DFT results

crystal; symmetry; functional; mean density of states in a window of roughly ±0.2 eV centred on EF [states/eV per atom]
ZrTiSi2; P21/m; DFT-HSE06; 0.189
V4GePN2; P-6m2; r2SCAN-L; 0.719